First-principles data

compound & symmetry & functional & magnetic moment per atom [μB per atom] \\
\hline
LiMoO$_{2}$ & F$\bar{4}$3m & r2SCAN & 0.00 \\
HfAs & Fm-3m & PBE & 0.00 \\